Calculated properties

Crystal  Space group  Case  Theory  Result
CSiSnTa  Pmm2, No. 25  -  DFT-PBEsol  density of states within about 0.4 eV of the Fermi level 0.507 states/eV per atom
S6Ti2Zr  P-3m1, No. 164  Br incorporated on the S sublattice (site 2 of 3), 4.17% Br  rev-vdW-DF2  calculated gap between filled and empty levels 0.000 eV
GeHfO8TiZr  I-4, No. 82  Nb incorporated on the Hf sublattice, 1 in 4  DFT-PBE  net spin moment of the cell 0.998 μB; largest spin moment on one atom 0.815 μB
Si6GeC5  Cm  -  DFT-PBEsol  mean distance from Ge to its 4 nearest neighbours 2.126 Å; mean distance from C to its 4 nearest neighbours 1.881 Å